First-principles data

r2SCAN predicts that Fe1 Mn3 (space group Pmmm, #47) has a mean imaginary part of the interband dielectric function from 800 to 2500 nm of 29. r2SCAN gives copper sesquioxide (space group Ia-3, #206) a density of states at the Fermi energy of 0.47 per eV per atom. r²SCAN+rVV10 predicts that Ce2 Na1 Rb3 Te6 (space group C2/m, #12) has a m* of holes at 3° from the normal to (001) of 10 m0 and a mh* perpendicular to that direction of 1.9 m0. r²SCAN+rVV10 predicts that Br6 Cs1 Li1 Tc1 (space group P312, #149) has a me* (DOS) of 12 m0, an effective density of states in the conduction band at 300 K of 1e+21 cm^-3, an energy of the next same-spin conduction band above the lowest conduction band of 0.00 eV, an effective mass of holes of 30 m0, a valence-band density-of-states effective mass of 11 m0 and a valence-band effective DOS at 300 K of 9.5e+20 cm^-3. r2SCAN gives Nb1 Ta4 Ti2 (space group P-1, #2) a worst-axis resistivity scaling figure of merit ρ0 × λ of 9.39 ×10⁻¹⁶ Ω m². r²SCAN shifted to the HSE06 gap gives Ag1 Cs2 F6 Hg1 (space group I4/mmm, #139) a n(0) of 1.81, a high-frequency relative permittivity of 3.28, a refractive index at 589 nm of 2.07, a Δn(λ → ∞) of 0.169, a 589 nm birefringence of 0.374 and a lowest photon energy with direct absorption coefficient α_dir ≥ 1 μm⁻¹ of 2.30 eV. r²SCAN+rVV10 gives Ag1 Ba2 Sb3 (space group Fmmm, #69) a worst-axis resistivity scaling figure of merit ρ0 × λ of 131 ×10⁻¹⁶ Ω m². r2SCAN gives Ge2 Pd1 Tb1 (space group Immm, #71) an elastic shear modulus of 50.5 GPa, a tensile modulus of 131 GPa, a Poisson's coefficient ν of 0.30, a ρ of 8.83 g cm⁻³, a B of 110 GPa and a universal anisotropy factor AU of 0.37.